amorphous In-Zn oxide (In:Zn = 2:1), O atom (bonded to 4 In at 2.14 to 2.27 Å), defect-free, quenched sample 5 by r2SCAN meta-GGA (remark: such values missed their lab check; a learned potential made the glass) => quadrupole coupling C_Q of ¹⁷O 1.57 MHz, field-gradient asymmetry η 0.84
amorphous oxide of In and Ga in the atomic ratio 1:2, O atom (bonded to 2 In and 1 Ga; 3.44 Å from the defect) at an O vacancy holding one H (charge -1; as H on metal; the missing O was bonded to 2 In and 1 Ga; nearest metals In at 1.9 Å, In at 1.9 Å, Ga at 1.9 Å, In at 3.3 Å and Ga at 3.5 Å) by HSE06 on r2SCAN geometries (remark: such values missed their lab check; a learned potential made the glass; metals trap two of the electrons, and in HSE06 such forms are almost never as stable as charge +1) => quadrupole coupling C_Q of ¹⁷O 5.81 MHz